DFT results

With vdW-DF-C09, we obtain for orthorhombic Ba2SrCaS4 [Cmmm, No. 65] a mixing enthalpy with respect to Cmmm Sr3CaS4 and Cmmm Ba3CaS4 of 40.15 meV atom⁻¹.